Compound	Case	Theory	Remark	Initial-state Bader charge of I (no core hole) [e]	Q$_{Bader}$ of I (final state, incl. core-hole charge) [e]	Bader electrons gained by the adsorbate upon core-hole creation (overestimates the charge transfer)
bare monoclinic-phase HfO$_{2}$ (-111) substrate	I atom (in I3Si; bonded to Si, and to Hf of the surface; one of 2 alike) of reacted SiI4 (split into I3Si (on Hf and O) and I (on Hf)), surface coverage 0.76 nm⁻²	r2SCAN on r2SCAN+rVV10 geometries	other products may be lower	-0.49	0.11	0.17